Al3Ir2Mn [P4/mmm, tetragonal]
functional: PBEsol
formation energy from the elements: -0.7 eV atom⁻¹